Calculated properties

Task: estimate the PBEsol result for In (I4/mmm) (at 1 GPa).
Answer: density of states within about 0.2 eV of the Fermi level 0.424 states/eV per atom, mean Fermi velocity 15.62 10⁵ m/s, elastic constant C11 59.39 GPa, elastic constant C12 42.84 GPa, elastic constant C13 47.15 GPa and elastic constant C33 54.03 GPa
In experiments on In (I4/mmm) at ambient pressure, the C11 is 44.5 GPa (single crystal, 293 K), the C12 is 40 GPa (single crystal) and the C33 is 44.4 GPa (single crystal, 293 K). In experiments on In (tetragonal, I4/mmm) at ambient pressure, the C13 is 41.51 GPa (single crystal, 300 K, adiabatic).